{"compound": "AlN (aluminium nitride)", "space_group": "P6_3mc", "system": "ordered Fe-for-Al substitution (1 per 8 Al sites), B4 parent lattice, cell formula Al7FeN8, cell symmetry P3m1, total charge 0, shear plane (10-10), shear direction [-12-10], all other stresses zero", "method": "DFT-r2SCAN", "true stress in shear at 1.4% strain [GPa]": 1.73, "true stress in shear at 3.5% strain [GPa]": 4.26, "true stress in shear at 7% strain [GPa]": 8.27, "true stress in shear at 10.5% strain [GPa]": 11.8, "true stress in shear at 14% strain [GPa]": 14.7, "true stress in shear at 17.5% strain [GPa]": 16.9}
{"compound": "Si", "space_group": "Fd-3m", "system": "in shear on (001) along [110], other stresses relaxed", "method": "RPBE", "true stress in shear at 1.4% strain [GPa]": 1.04, "true stress in shear at 3.5% strain [GPa]": 2.59, "true stress in shear at 7% strain [GPa]": 5.15, "true stress in shear at 10.5% strain [GPa]": 7.56, "true stress in shear at 14% strain [GPa]": 9.79, "true stress in shear at 17.5% strain [GPa]": 11.6}